Calculated properties

According to PBEsol at r2SCAN's lattice, the H-C pair (H_i–C_O) in monoclinic ZrO2 (charge +3, at a 3-fold site of O, C1 symmetry, local vibrational mode: the 2nd highest of 5, a bend or wag of H across its bond to C) has a harmonic wavenumber ν̃ of 1359 cm^-1.
According to r2SCAN + Landauer transport, NiAl (CsCl structure) Σ3 (112)[1-10] STGB containing P substituted for Ni (4.98 solute atoms per nm²) (remark: this method missed its lab check on pure metals' clean boundaries; the solute changed the boundary's structure; may not be converged) has a solute-induced increase in specific grain boundary resistance of 0.985 fΩ m², an area-normalized resistance of 1.28 fΩ m², an average reflection probability R of 57.2 % and a ballistic Landauer conductance per unit area of 0.4482 ×10¹⁵ S/m².
According to HSE06 on r2SCAN+rVV10 geometries, zinc blende AlN with Sc on 25% of the cation sites (stress-free, one quasi-random Al36Sc12N48 cell) (remark: not checked against measurements) has a ΔEv relative to wurtzite (anion alignment) of -0.19 eV and a lowest unoccupied level relative to that of the wurtzite phase, aligned at the anions of -0.76 eV.
According to PBEsol on HSE06 geometries, interstitial H (charge -1; 5.4 Å into the amorphous Al2O3 from the interface; nearest its centre are H at 0.0 Å, Al at 1.6 Å and Al at 1.9 Å) in a stack of a-Al2O3/a-SiO2 stack (remark: atoms' shifts narrowly missed their lab check; one small model of the interface; includes a wider rearrangement of the stack; atoms move off their sites) has a defect-induced ΔEB(O 1s) (initial state, one atom 3.2 Å from the defect center, higher of 2 distinct values there) of -0.06 eV, an initial-state Al 2p BE with the defect minus that without it, for one atom 3.3 Å from the defect center of -0.62 eV, an initial-state O 1s BE with the defect minus that without it, for one atom 3.5 Å from the defect center of -0.81 eV and an initial-state Al 2p BE with the defect minus that without it, for one atom 3.6 Å from the defect center of -0.65 eV.
According to ωB97M(2)//PBE0-D3(BJ), the gas-phase reaction Ag(iPr-amd) + H2O → Ag(OH) + HiPr-amd (iPr-amd: N,N'-diisopropylacetamidinato) (remark: not checked against measurements; the saddle lies below the separated products; the reactants first form a complex; the barrier from the reactants' complex may be much higher) has a HTS − ΣH(separated reactants) at 298 K, one step of -59.4 kJ/mol.
At the HISS level, oxygen vacancy with incorporated nitrogen near the interface between amorphous HfO2 and the amorphous InGa3Zn2O8 beneath it (1.0 Å into the amorphous HfO2 from interface 1) (remark: one site in one model; shallow levels aren't counted; includes a wider rearrangement of the stack) shows a stable charge state q at EF = EV (amorphous InGa3Zn2O8) of 4 e and an equilibrium defect charge in the n-type limit, EF = EC of amorphous InGa3Zn2O8 of -1 e.
At the RPBE//rev-vdW-DF2 level, adsorbed CH3C(CH3)OH on Ru(0001) (remark: the same calculation in rev-vdW-DF2 missed its lab check) shows a ΔEf (vs. CH4(g), H2O(g), H2(g)) of 3.37 eV.
According to a mean-field microkinetic model on optB88-vdW//rev-vdW-DF2 (worse than guessing on published processes), thermal ALD of CoSi on the cobalt/silicon-terminated (100) face of CoSi with Co(acac)2 in the first half-cycle and SiH3Cl in the second (doses: 10 Pa for 2 s then 100 Pa for 10 s, with 5 s purges, acac: acetylacetonate) (remark: this model missed its lab check; growth from the precursor alone may be false; the model has no sink for the precursor's carbon, so any that stays limits growth; some by-products' volatility is assumed; no growth of CoSi, with solid SiO2 favoured; that may be false, as this functional puts deposition too far uphill) has a net Co loading per cycle at T = 400 °C of 0.00 atoms/nm² and a net Si loading per cycle at T = 400 °C of 0.00 atoms/nm².
At the PBE0-D3(BJ) level, the gas-phase reaction FeCp2 + H2O → FeCp(OH) + CpH shows an absolute value of the TS imaginary frequency of 1055 cm^-1, a RTS(O-H) for bond breaking of 1.314 angstrom, a RTS(Fe-C) for bond breaking of 3.068 angstrom, a d(C-H) of the forming bond in the transition state of 1.301 angstrom and a d(Fe-O) of the forming bond in the transition state of 1.876 angstrom.
According to r2SCAN + one-dimensional multiphonon theory with HSE06 coupling, substitutional Rh on the Ga site in wurtzite GaN (net spin 2 μB at charge 0 and 3 μB at charge -1) (remark: such values missed their lab check badly, and real capture can be far faster) has a σn (direct multiphonon, 300 K, q = 0) of 3.8e-16 cm².
According to r2SCAN-D4//ωB97X-D3(BJ), gaseous SiMe2F (name: fluorodimethylsilicon) (remark: not checked against measurements) has an ionization energy without geometry relaxation of 8.01 eV, an adiabatic ionization energy of 6.84 eV, a vertical electron affinity of 0.36 eV and a vertical detachment energy of the anion of 1.51 eV.
According to r2SCAN, interstitial H in amorphous In-Ga-Sn oxide (In:Ga:Sn = 4:1:1) (charge -1, as a hydroxyl whose O is bonded to In at 2.16 Å, In at 2.16 Å, with the next O 1.75 Å from H) (remark: a learned potential made the glass; this method's wavenumbers just missed their lab check) has a harmonic ν(O-H) of 3308 cm^-1, an interatomic distance of the O–H bond of 0.983 angstrom and a QTAIM charge of H of 0.62 e.
According to scalar-relativistic r2SCAN, an isolated Be⁰–N⁰ atom pair (lowest electronic state found, spin-unrestricted) has a S² expectation value at an internuclear distance of 0.05 Å of 0.75, a S² expectation value at an internuclear distance of 0.07 Å of 0.75, a S² expectation value at an internuclear distance of 0.1 Å of 0.75, a S² expectation value at an internuclear distance of 0.125 Å of 0.75, a S² expectation value at an internuclear distance of 0.15 Å of 0.75 and a S² expectation value at an internuclear distance of 0.2 Å of 0.75.
At the r2SCAN level, t-phase Hf0.5Zr0.5O2 (space group P42/nmc) with 6.25 cation% Sn (clamped to the polar phase's (001) plane at 0% biaxial strain, in its own lowest orientation, one quasi-random Hf15Zr15Sn2O64 cell) (remark: the same calculation in r2SCAN+rVV10 missed its lab check) shows a mean static dielectric constant at fixed strain of 63.0, an out-of-plane static permittivity at fixed strain, fourfold axis in plane of 86.8, a minimum principal value of the static relative permittivity tensor at fixed strain of 17.6, an intermediate principal value of the clamped static dielectric tensor of 79.4 and a largest principal static dielectric constant at fixed strain of 92.1.
At the rev-vdW-DF2//r2SCAN+rVV10 level, an inhibitor layer of N,N-dimethylaniline (bound by PhNMe2 → PhNMe2*) on amorphous Al2O3 with 7.2 OH per nm² (1.11 nm² cell) (remark: r2SCAN+rVV10 missed its lab check on layers' densities and losses; another form might fill its gaps; one patch of a glass that a learned potential made; the slab has a lower form; this layer may not form) shows a saturated surface coverage, with filling stopped when sites run out or the energy gain per further molecule is more than 0.5 eV below that of the first of 0.9 molecules per nm².
At the ωB97X-D3(BJ) level, gaseous HCOCl⁻ (doublet, in loosely held pieces, anion of: formyl chloride) shows a Hirshfeld spin on H of 0.10 and a Hirshfeld spin on Cl of 0.04.